Calculated properties

Task: estimate the r2SCAN result for Nb6CuAsP (space group P-6).
Answer: computed energy band gap 0.00 eV

Q: What does HSE06 give for the (11-20) facet of Sc3C (space group R-3m, #166) (6.5 Å slab)?
A: The electronic density of states near the Fermi level (within about 0.2 eV) is 0.532 states/eV per atom.